When the formation of [Sn(C$_{2}$O$_{4}$)$_{2}$]²⁻ from [Sn(C$_{2}$O$_{4}$)(H$_{2}$O)$_{2}$] and C$_{2}$O$_{4}$²⁻ with release of 2 H$_{2}$O in aqueous solution (ligand, in any protonation state: oxalate) is calculated with ωB97M-V/SMD//B3LYP-D4 with no outer waters (remark: this method missed its lab check; the method's mean absolute error on like measurements is 9.3 log units), the log10 of the binding constant at 25 °C is 12.8 and the standard Gibbs energy of reaction at 25 °C is -73.0 kJ/mol.
When Cr substituting for Ge in ordered GeSe$_{0.25}$S$_{0.75}$ (No. 2) (ordered alloy, Wyckoff position 2i with 2 S and 1 Se neighbors at an average distance of 2.48 Å) is calculated with r²SCAN+rVV10 with HSE06 band edges (remark: a further charge may be stable; this method missed its lab check), the highest stable charge is 1 e and the lowest stable charge is -1 e.
We ran TASK on r²SCAN geometries on Ce-doped MgZnO$_{2}$ (Pmc2₁) with 3.12% of the Mg sites replaced by Ce (6.6×10²⁰ cm⁻³) (non-SOC calculation, ordered alloy host at its undoped r2SCAN lattice constants, periodic neutral impurity array) (remark: not checked against measurements) and found that its mean energy of the minority-spin Ce f level in the conduction band (above the valence band edge) is 5.89 eV, its bottom of the minority-spin Ce f level in the conduction band (above the valence band edge) is 5.50 eV, its top of the minority-spin Ce f level in the conduction band (above the valence band edge) is 6.70 eV, its filling of the minority-spin Ce f level in the conduction band is 0.0 % and its share on Ce of the minority-spin Ce f level in the conduction band is 82 %.
When a complex of O substituting for N and a N vacancy in cubic BN (charge +1, spin 1/2, about Cs symmetry, nucleus: O with 3 B at 1.54 to 1.55 Å, part of the defect, 2.27 Å from the atom with the most spin) is calculated with HSE06 (remark: this charge is never the stable one), the net p spin on the atom (in its PAW sphere) is 0.021 electrons.
We ran r²SCAN+rVV10 on AsH3 adsorbed on bare Al(111) (coverage 0.91 per nm², intact) (remark: this method missed its lab check) and found that its adsorption energy (negative if bound) is -0.31 eV.
We ran RPBE-D3//r²SCAN+rVV10 on acetic acid adsorbed on β-Si3N4(10-10) with 4.5 NH2 and 4.5 NH per nm² (molecularly adsorbed at 0.76 per nm²) (remark: not checked against measurements) and found that its adsorption energy (negative if bound) is -0.88 eV.
When the reaction CH3OH* → CH3* + OH* on Rh(211) precovered with 1.7 hfac per nm² (1.78 nm² cell, hfac: hexafluoroacetylacetonate) is calculated with rev-vdW-DF2 (remark: this method missed its lab check on clean surfaces' barriers; the layer has a lower arrangement that the search missed; the search may have missed a lower arrangement of the layer; any barrier to entering the layer is left out), the energy of the transition state relative to the gas-phase reactant is 0.26 eV.
We ran HSE06 on r²SCAN geometries on an In atom (bonded to 6 O; 2.45 Å from the defect) at interstitial H (charge +1; as a hydroxyl; nearest metals Zn at 2.4 Å, Ga at 2.4 Å, In at 2.4 Å, Zn at 2.6 Å and In at 2.7 Å) in amorphous indium gallium zinc oxide with an atomic ratio of In:Ga:Zn = 2:1:3 (remark: such values missed their lab check, which had only other elements; a learned potential made the glass; includes a lasting rearrangement of the glass) and found that its quadrupole coupling C_Q of ¹¹⁵In is -193 MHz.
We ran r2SCAN on an O atom (bonded to 2 Ga and 1 Zn; 3.85 Å from the defect) at interstitial H (charge +1; as a hydroxyl; nearest metals Ga at 2.3 Å, Zn at 2.4 Å, Zn at 2.8 Å, Ga at 3.0 Å and Ga at 3.3 Å) in amorphous GaZnO_x (Ga/Zn = 5/1) (remark: such values missed their lab check; a learned potential made the glass) and found that its quadrupole coupling C_Q of ¹⁷O is 6.64 MHz and its field-gradient asymmetry η is 0.50.
When antipolar o-HfO$_{2}$ (Pbca) with 6.25% La cation substitution compensated by 1.56% vacancies on the O sublattice (epitaxially strained to the (001) plane of the polar phase at -1% biaxial strain, in its own lowest-energy orientation, single Hf$_{30}$La$_{2}$O$_{63}$ SQS) is calculated with r²SCAN+rVV10, the volume per cation site is 33.28 Å³ and the mean in-plane stress (positive if tensile) is -3.0 GPa.
We ran PBEsol ΔSCF on r²SCAN+rVV10 geometries on a surface Cl atom (bonded to Si and Ge; 0.8 Å below the adsorbate-free surface's top heavy atom) beside intact adsorbed O2 on Cl-terminated Si$_{0.5}$Ge$_{0.5}$(100)-(2×1) (one Cl per dimer atom) (coverage 0.82 × 10¹⁴ cm⁻²) (remark: one random arrangement of the alloy; at best metastable, as a reacted form is lower; a bond of the surface opens) and found that its core-level Cl 2p3/2 binding energy (from the vacuum level of the adsorbate-free surface, calibrated to one measured line) is 205.42 eV.
We ran HSE06-D3(BJ) on r²SCAN+rVV10 geometries on a bilayer of MoSiGeN4 (N-Ge-N-Mo-N-Si-N from the bottom) on MoSiGeN4 (N-Si-N-Mo-N-Ge-N from the bottom) in AbBcBbA BcCaCcB stacking (atomic planes listed from the bottom, A/B/C for anions and a/b/c for cations) (remark: not checked against measurements) and found that its electrostatic potential step (vacuum above minus below) is 90.1 mV.
We ran TASK on r²SCAN+rVV10 geometries on γ-InSe (R3m) doped with Br on 2% of the Se sites (3.4×10²⁰ cm⁻³) (bulk layered compound, periodically repeated neutral dopant, 3-fold In-coordinated site in the top half of its layer along z, undoped r2SCAN+rVV10 lattice parameters, site symmetry 3m, scalar-relativistic) (remark: not checked against measurements; another form is close in energy, and other methods may prefer it) and found that its band velocity relative to the undoped band's (corrected for the array's band folding, at the Fermi surface) is 0.94, its spectral weight kept by the unfolded band (at the Fermi surface) is 85 %, its share of the band on Br (at the Fermi surface) is 3.0 % and its share of the band on the replaced atom before doping (at the Fermi surface) is 0.7 %.
When the reaction Ga(CH3)2* + H* → GaCH3* + CH4(g) (elimination from an adsorbed fragment; the group's CH3 leaves with the other site's H) at the two atoms of one dimer (Ge-Ga(CH3)2 and Ge-H) on Ge(001)-(2×1):H surface, apart from the reacting sites (slab model with a 2.56 nm² lateral cell) is calculated with ωB97M-V//r²SCAN+rVV10 (remark: not checked against measurements), the reaction energy (to the separated products) is 0.88 eV, the reaction energy (to the adsorbed products, before desorption) is 0.67 eV and the desorption energy of the gaseous product is 0.20 eV.
When a single nickel adatom on iridium (111) subjected to 3% in-plane biaxial compression is calculated with transition-state theory on PBEsol with r²SCAN+rVV10's prefactor (remark: not checked against measurements), the rate per path of hopping in the easiest direction (25 °C) is 7.1e+08 s⁻¹, the rate per path of hopping in the easiest direction (100 °C) is 3.7e+09 s⁻¹, the rate per path of hopping in the easiest direction (250 °C) is 2.5e+10 s⁻¹ and the rate per path of hopping in the easiest direction (400 °C) is 7.1e+10 s⁻¹.
When the reaction acac* → CH$_{3}$C(O)CC(CH$_{3}$)O* + H* on Co/Si-terminated CoSi$_{2}$(110) (acac: acetylacetonate) is calculated with harmonic transition-state theory on rev-vdW-DF2 (remark: this method missed its lab check on barriers; the surface itself rearranges), the log10 of the backward rate constant in s⁻¹ (300 °C, per site at unit coverages) is 9.5.
When the first transition state in the aqueous cleavage of the Si-O bond of Si(NH2)3-OSiH3 (a cluster model of silicon oxynitride) by HF with HCl (3 further explicit waters, etchant at 1 mol/L, its parts already together, associative path; at this point: Si-F forms) is calculated with ωB97M-V/SMD//B3LYP-D4, the Si-O Wiberg bond order (bond to the leaving group) is 0.78, the intrinsic atomic orbital charge on the central Si is 1.86 e, the intrinsic atomic orbital charge on the leaving O is -1.00 e and the Si-F Wiberg bond order (forming bond) is 0.08.
When the 1st TS of Al-N scission in AlN wet etching (etchant HBr, water solvent, cluster model Al(OH)$_{2}$(H$_{2}$O)-NH$_{2}$) (3 further explicit waters, etchant at 1 mol/L, its parts already together, a path on which the metal first binds the new group; at this point: Al-Br forms and H transfer) is calculated with ωB97M-V/SMD//B3LYP-D4, the Al-N Wiberg bond order (bond to the leaving group) is 0.42, the intrinsic atomic orbital charge on the central Al is 1.53 e, the intrinsic atomic orbital charge on the leaving N is -0.83 e and the Al-Br Wiberg bond order (forming bond) is 0.16.
When the recoil ejection of Si from the surface of H-covered Si(111) (one H on each first-layer Si) after incorporating 1.7 HF units per nm² of surface (kick along the outward normal to the Si atom and not to its ligands, which has 1 Si-Si, 2 Si-F and 1 Si-H bonds to the surface or its ligands and lies 0.65 Å below the highest atom, 1.15 nm² cell at 0 K, one trajectory after a recoil of 5.19 eV, the departing fragment being the kicked atoms with any ligands that hung on them, less any that have broken away) is calculated with r²SCAN molecular dynamics (remark: may be off, as the trajectory didn't conserve energy well), the magnetic moment within the departing fragment's atomic spheres (at 21.96 fs) is 0.00 μB, the magnetic moment within the departing fragment's atomic spheres (at 49.67 fs) is 0.33 μB, the magnetic moment within the departing fragment's atomic spheres (at 81.43 fs) is 0.41 μB and the magnetic moment within the departing fragment's atomic spheres (at 118 fs) is 0.27 μB.
When the band of the in-plane vibration of H bonded to three Mo (mixed with the up-and-down vibration of H bonded to three Mo; the lower in wavenumber of 2 such; one mode per cell) at the reacting site before the step NMe2* + H* → HNMe2 (earlier: HNMe2 dissociates at a bond to H) on bare Mo(110) (1.1 nm² cell) is calculated with PBEsol (remark: not checked against measurements), the infrared intensity (per cell, field normal to the surface) is 0.2 km/mol.
When a single Y atom adsorbed on clean TiN(111) with Ti as the outermost layer is calculated with RPBE (remark: the same calculation in r2SCAN+rVV10 missed its lab check on barriers; the program warned about an electronic state; the slab's magnetism may be an artefact), the hopping diffusion barrier in the easiest direction is 0.062 eV.
We ran rev-vdW-DF2 on a bilayer of MoSiGeN4 (N-Si-N-Mo-N-Ge-N from the bottom) on WSi2N4 sliding from AbBcBbA BcCaCcB to AbBcBbA CaAbAaC stacking (stacking listed bottom to top, anions in uppercase, layers strained to a common in-plane lattice constant) (remark: not checked against measurements) and found that its lattice constant is 2.931 Å, its change in the electrostatic potential step (vacuum above minus below) is -301.3 mV, its switchable 2D polarization (half the magnitude of the change in the vertical dipole per area) is 1.334 pC/m and its peak interlayer shear stress (out of AbBcBbA BcCaCcB stacking) is 490 MPa.
We ran HSE06 on interstitial H atom in the vicinity of the a-Y$_{2}$O$_{3}$/a-SiO$_{2}$ interface (3.8 Å deep in the amorphous Y$_{2}$O$_{3}$ measured from interface #1, number of bonds: 1 to O for charge +2 e, 3 to Y for charge -1 e) (remark: one site in one model; the H stays a proton, with its electrons on the stack's own atoms) and found that its net spin moment (charge state 0) is 1 μB, its length of the H atom's shortest bond, to O (charge state 0) is 1.009 Å, its intrinsic atomic orbital (IAO) charge of the H atom (charge state 0) is 0.34 e and its largest Hirshfeld spin of one atom, on Y (charge state 0) is 0.23 μB.
When the transition state of the gas-phase protolysis Hf(N(CH3)2)4 + (CH3)2NNH2 → Hf(CH3N(CH3)NH)(N(CH3)2)3 + HN(CH3)2 (along the singlet reaction coordinate) is calculated with ωB97X-D3(BJ), the magnitude of the imaginary frequency is 1209 cm-1 and the total Hirshfeld charge on the first reactant's atoms is -0.12 e.
We ran HSE06 on Gd substituting for Zn in ordered Mg$_{0.5}$Zn$_{0.5}$Se (No. 115) (ordered alloy, chemical potentials referenced to the elemental phases) (remark: the guest's 4f shell is frozen; not checked against measurements) and found that its formation energy with Fermi level in mid gap is -1.93 eV, its most stable charge with Fermi level in mid gap is 1 e and its formation energy with Fermi level at valence band top (charge +1) is -3.40 eV.
We ran rev-vdW-DF2 on the transition state for diffusion of P into the Al-terminated Al3Ti(110) surface (1.4 P atoms/nm², between its most stable site on the surface and that up to 2.15 Å deep) (remark: the saddle leads to a state with a displaced host atom) and found that its largest displacement of a host atom is 0.94 Å and its strain energy of the host lattice is 2.56 eV.
We ran DLPNO-CCSD(T)/CBS//B3LYP-D4 plus ωB97M-V/SMD solvation on H$_{3}$PO$_{4}$ attack on a Si(OH)F$_{2}$-OSiH$_{3}$ cluster representing SiO$_{2}$ with Si–O bond rupture in aqueous medium (no added explicit water, 1 mol L⁻¹ etchant, associative reaction path) (remark: this method missed its lab check) and found that its Gibbs energy of the reactant complex relative to the separated reactants (25 °C) is 16.9 kJ/mol, its Gibbs energy of the first transition state relative to the separated reactants (Si-O forms, 25 °C) is 35.2 kJ/mol, its Gibbs energy of the first intermediate relative to the separated reactants (adduct, 25 °C) is 31.5 kJ/mol, its Gibbs energy of the second transition state relative to the separated reactants (H transfer, 25 °C) is 62.8 kJ/mol, its Gibbs energy of the second intermediate relative to the separated reactants (adduct, 25 °C) is 56.1 kJ/mol and its Gibbs energy of the third transition state relative to the separated reactants (Si-O breaks, 25 °C) is 59.1 kJ/mol.
We ran HSE06 on Co substituting for Ga in ordered Ga$_{0.25}$Al$_{0.75}$P (No. 215) (atomically ordered alloy) (remark: a charge may not be stable; this method missed its lab check) and found that its highest stable charge is 1 e.
We ran r2SCAN on Bi on Ti's site in amorphous TiN (mean over sites) (remark: not checked against measurements; a learned potential made the glass; only 2 sites gave a value; sites were chosen for an easy hop of the host's atom) and found that its barrier to hop into a neighbouring Ti vacancy is 0.33 eV.
We ran PBEsol on Co-for-Si substitution at the (011) twin boundary of MnP-structure NiSi (GB solute coverage = 3.01 atoms nm⁻²) (remark: the solute's site lies off the boundary plane) and found that its magnetic moment of the Co solute is 1.61 μB.
We ran rev-vdW-DF2 on the band of the O-H stretch of weakly hydrogen-bonded OH bonded to Si (the lower in wavenumber of 2 such; one mode per cell) at the reacting site before the step O-H* + Hf(MeCp)2Me(OMe) → O-Hf(MeCp)Me(OMe)* + MeCpH on α-cristobalite SiO2(101) with 4.9 single silanols per nm² (1.6 nm² cell) and found that its mean length of the stretching bonds is 0.981 Å.
We ran DD-PBE0 on HSE06 geometries on a complex of Mg substituting for Hf and an O vacancy in ordered Hf$_{0.5}$Zr$_{0.5}$O$_{2}$ (No. 7) (polar orthorhombic phase, Hf and Zr in alternate (001) planes, charge -1, spin 1/2, on the O site with 2 Hf and 1 Zr at a mean 2.11 Å, about C1 symmetry, nucleus: Mg with 5 O at 2.09 to 2.19 Å, part of the defect, 3.97 Å from the atom with the most spin) and found that its quadrupole coupling eQVzz/h of ²⁵Mg is -7.50 MHz and its net spin on the atom (in its Voronoi cell) is 0.113 electrons.